DFT results

Task: estimate the HSE result for a substitutional Na impurity at the In site in bixbyite In2O3 (on the 24d site with 6 O neighbours at a mean 2.19 Å) (remark: a charge may not be stable).
Answer: most positive stable charge state 2 e

Task: estimate the ωB97M-V//ωB97X-D3(BJ) result for the gas-phase reaction Ru(CO)3(OH2)⁻ (weakly bound complex) → Ru(CO)2(OH2)⁻ + CO (remark: not checked against measurements).
Answer: energy of dissociation at 0 K 1.85 eV

Task: estimate the r²SCAN on r²SCAN+rVV10 geometries result for a surface O atom (bonded to 2 Ti, and to Hf of the adsorbate; 0.9 Å below the adsorbate-free surface's top heavy atom) beside reacted Hf(NMe2)4 (turned into C8H25HfN4 (with H from the slab, on O and Ti)) on hydroxyl-covered anatase TiO2(001) with a terminal OH density of 4.7 × 10¹⁴ cm⁻² (coverage 0.78 per nm²) (remark: the real surface's full reconstruction is left out; other products may be lower).
Answer: ground-state Bader charge of O -1.19 e and Bader charge of O with the core hole (hole charge included) -0.75 e

Q: What does HSE06 on r²SCAN+rVV10 geometries give for vacancy-compensated Mg-doped Pca2₁ ZrO2, Mg on 3.12% of cation sites and vacancies on 1.56% of O sites (clamped to the polar phase's (001) plane at -1% biaxial strain, in its own lowest orientation, one quasi-random Zr31MgO63 cell) (remark: not checked against measurements)?
A: The calculated VBM–CBM gap (counting any defect levels) is 5.16 eV.

Task: estimate the RPBE result for W self-diffusion along the Σ13 (510)[001] symmetric tilt grain boundary in bcc W (remark: the same calculation in r2SCAN missed its lab check).
Answer: formation energy of a W vacancy, E_f^vac 1.59 eV and energy required to form a W self-interstitial 1.80 eV

Task: estimate the HSE06 on r²SCAN geometries result for an In atom (neighbours O at 2.04, 2.09, 2.12 and 2.20 Å; nearest metal Ga at 3.26 Å; 2.16 Å from the defect) with the most spin in its sphere at an O vacancy (charge +1; the missing O was bonded to 2 In and 2 Zn; nearest metals Zn at 1.9 Å, In at 2.2 Å, In at 2.3 Å, Zn at 2.5 Å and Zn at 3.2 Å) in amorphous InGaZnO4 cooled from the melt at 270 K/ps (remark: not checked against measurements; a learned potential made the glass; this method's Ga and In couplings were 30 to 70% too small in two measured radicals; the isotropic part lacks core polarization; this form is never the stable one in HSE06).
Answer: ¹¹⁵In isotropic hyperfine coupling constant 1656 MHz, principal ¹¹⁵In hyperfine coupling constant of least magnitude 1616 MHz, A_mid(¹¹⁵In) (hyperfine principal value of intermediate magnitude) 1619 MHz and ¹¹⁵In hyperfine coupling tensor principal component (largest in magnitude) 1733 MHz

Task: estimate the ωB97X-D3(BJ) result for gaseous Ti(NCO)(OMe)3 (name: (isocyanato)trimethoxotitanium).
Answer: energy of zero-point vibrations 3.796 eV

Q: What does r²SCAN+rVV10 give for wz-AlN:Ca,Ge with 16.7% Ca and 16.7% Ge as percentages of all cation sites (stress-free, one quasi-random Al32Ca8Ge8N48 cell)?
A: The average Bader charge of Al is 2.49 e, the average Bader charge of Ca is 1.43 e, the average Bader charge of Ge is 2.03 e and the average Bader charge of N is -2.24 e.

Q: What does ωB97X-D3(BJ) give for the exchange reaction IrF6(g) + Al(C2H5)3(g) → Ir(C2H5)F5(g) + Al(C2H5)2F(g)?
A: The ΔS_rxn at 298 K and 1 bar is 39.2 J/(mol K) and the ZPE correction to ΔH_rxn is 1.3 kJ/mol.

Task: estimate the r²SCAN+rVV10//rev-vdW-DF2 result for C2(ads) → 2 C(ads) on Al3Ta(110) (Al termination) (remark: the same calculation in rev-vdW-DF2 missed its lab check; a much lower path may exist).
Answer: forward barrier E_a,fwd, referenced to the adsorbed reactant 2.44 eV

Task: estimate the LAK + Boltzmann transport with a constant relaxation time result for hexagonal Hg (space group P6/mmm, no. 191) (r2SCAN structure) (remark: the same calculation in r2SCAN missed its lab check on Hall coefficients for a constant mean free path; the lattice has imaginary phonons at 295 K in one or more functionals).
Answer: 295 K ordinary Hall coeff. (low field, B along a, − for electrons, + for holes) -4.86 ×10⁻¹⁰ m³/C, 295 K low-field ordinary Hall coefficient (B along c, electrons negative, holes positive) -8.03 ×10⁻¹⁰ m³/C and ordinary ⟨R_H⟩ (295 K, B → 0, orientation average) -5.92 ×10⁻¹⁰ m³/C

Task: estimate the r²SCAN+rVV10 on rev-vdW-DF2 geometries result for an ordered monolayer of the thiol C11H24OS (R-SH → RS* + ½ H2, R = 11-hydroxyundecyl) on clean Cu(111) (5.21 molecules per nm², 2 per cell) (remark: not checked against measurements).
Answer: surface work function prior to functionalisation 4.95 eV

Task: estimate the PBEsol ΔSCF on r²SCAN+rVV10 geometries result for a surface Ni atom (bonded to 5 Al and 4 Ni, and to Cl of the adsorbate; 0.2 Å below the adsorbate-free surface's top heavy atom; one of 2 alike) beside reacted ClF3 (split into Cl (on Al and Ni) and 3 × F (on Al)) on clean (110) surface of NiAl (coverage 1.08 per nm²) (remark: its lab check passed, but had no case like this; other products may be lower).
Answer: Fermi-referenced Ni 2p3/2 XPS binding energy calibrated to a single measured peak 852.31 eV and XPS chemical shift of Ni 2p3/2 from the substrate component -0.56 eV

Q: What does DFT-LDA give for tetragonal (P42/nmc) HfO2 with Ce on 6.25% of the cation sites (clamped to the polar phase's (111) plane at +1% biaxial strain, in its own lowest orientation, one quasi-random Hf30Ce2O64 cell) (remark: the same calculation in r2SCAN+rVV10 missed its lab check; the tetragonal cell is distorted, and is tetragonal only on average)?
A: The relative energy (polar Pca2_1 film = 0) is 51.7 meV per formula unit.

Q: What does GGA-PBEsol give for cubic LiRh2Ge (lithium rhodium germanide) (space group Fm-3m, no. 225)?
A: The unit-cell parameter a is 5.836 Å.

Q: What does transition-state theory on RPBE with r²SCAN+rVV10's prefactor give for a single Rh adatom at a type-A step edge (square microfacet) of Ir(111) (remark: the same calculation in r2SCAN+rVV10 missed its lab check on barriers)?
A: The downhill hop rate across the step edge, per path, 25 °C is 5300 s⁻¹, the downhill hop rate across the step edge, per path, 100 °C is 290000 s⁻¹, the downhill hop rate across the step edge, per path, 250 °C is 2.8e+07 s⁻¹ and the downhill hop rate across the step edge, per path, 400 °C is 3.5e+08 s⁻¹.

Task: estimate the B2GP-PLYP-D3(BJ)//ωB97X-D3(BJ) result for gaseous Ru(CO)3(NMe3) (name: tricarbonyl(trimethylamine)ruthenium) (remark: not checked against measurements).
Answer: first adiabatic ionization energy 7.00 eV, EA (vertical) 0.36 eV, EA (adiabatic) 0.80 eV and E(neutral) − E(anion) at the anion's equilibrium geometry 1.47 eV

Q: What does HSE06-D3(BJ)//r²SCAN+rVV10 give for the reaction N-H* + Ru(PhEt)(Et-chd) → N-Ru(Et-chd)(PhEt·H)* (Ru(PhEt)(Et-chd) = (1-ethyl-1,4-cyclohexadiene)(ethylbenzene)ruthenium) at a full inhibitor layer of acetic acid (bound by AcOH + NH2* → C2H3O2* + NH3; 4.3 per nm²), less one molecule per cell, on amorphous Si3N4 with 4.3×10¹⁴ cm⁻² NH2 and 4.3×10¹⁴ cm⁻² NH (1.16 nm² cell) (remark: not checked against measurements; a spectator ligand has slipped on or left its metal; an unconfirmed saddle; its edge-sharing tetrahedra may be unusually reactive; one patch of a glass that a learned potential made; the slab has a lower form)?
A: The apparent activation energy relative to the separated reactants is 1.83 eV and the TS energy on the inhibited surface relative to that on the uninhibited surface, each at its best site is 0.85 eV.

Q: What does r²SCAN+rVV10 give for the reaction Mg* + B(CH3)3(g) → [1 B in Mg's place, with 1 CH3 adsorbed]* + Mg(CH3)2(g) at a top Mg atom (originally bonded to 5 O) on clean (100) surface of MgO (1.41 nm² cell) (remark: not checked against measurements)?
A: The reaction energy for the conversion step is 4.38 eV.

Task: estimate the HSE result for cubic perovskite BaNbO3 (space group Pm-3m) (r2SCAN structure).
Answer: ρ₀λ product (constant mean free path approximation) 15.3 ×10⁻¹⁶ Ω m²

Task: estimate the B2GP-PLYP-D3(BJ)//ωB97X-D3(BJ) result for the gas-phase ion-pair process e⁻ + Al(O2CH)3 → Al(O2CH)2⁺ + O2CH⁻ + e⁻ (remark: not checked against measurements).
Answer: thermochemical onset at 0 K 8.58 eV

Task: estimate the r²SCAN+rVV10 result for MoO2Cl2 on Ge(100)-(2×1) with each dimer atom capped by a single Cl (coverage 0.78 per nm², intact).
Answer: E_def(surface) 0.17 eV, deformation energy of the adsorbate 0.03 eV, interaction energy of adsorbate and substrate frozen in their adsorbed geometries -0.62 eV, nonlocal correlation contribution to the adsorption energy (dispersion) -0.36 eV, ΔE_ZPE on adsorption 0.02 eV and ω_max of the adsorbate (harmonic) 1028 cm^-1

Task: estimate the r²SCAN with a full core hole result for an O atom (of a hydroxyl; neighbours In at 2.16 Å (which has 6 O), In at 2.17 Å (6 O), In at 2.38 Å (5 O); H at 1.003 Å; 1.0 Å from the defect) at interstitial H (charge +1; as a hydroxyl; nearest metals Zn at 2.4 Å, In at 2.7 Å, In at 2.9 Å, In at 2.9 Å and In at 2.9 Å) in amorphous InGaZnO_x (In/Ga/Zn molar ratio 5/1/3) (1 eV broadening, energy scale calibrated to ZnO's measured peak) (remark: such values missed their lab check; a learned potential made the glass; includes a lasting rearrangement of the glass).
Answer: O K-edge onset energy (σ = 0.25 Mb) 532.94 eV, spectral centroid E_c of the oxygen K-edge absorption in the range 528 to 548 eV 539.73 eV, O K-edge NEXAFS peak position (1st of 3) 534.1 eV, absorption peak position E_peak at the O K edge (peak 2 of 3) 540.1 eV and E_peak (O K-edge absorption, peak 3 of 3) 546.9 eV

Task: estimate the scalar-relativistic r²SCAN result for an isolated N⁰–Y⁰ atom pair (lowest electronic state found, spin-unrestricted).
Answer: S² expectation value at an internuclear distance of 0.15 Å 2.00, S² expectation value at an internuclear distance of 0.2 Å 2.00, S² expectation value at an internuclear distance of 0.25 Å 6.00, S² expectation value at an internuclear distance of 0.3 Å 2.00, S² expectation value at an internuclear distance of 0.35 Å 2.01 and S² expectation value at an internuclear distance of 0.4 Å 2.01